Simulation summary

| formula | space group | system | functional | E_strained − E_unstrained [meV atom⁻¹] | mean biaxial stress (tension positive) [GPa] |
|---|---|---|---|---|---|
| ordered Ga1.5Al0.5O3 | #8 | biaxial ε∥ = -3%, (001) plane | DFT-PBEsol | 19.11 | -8.949 |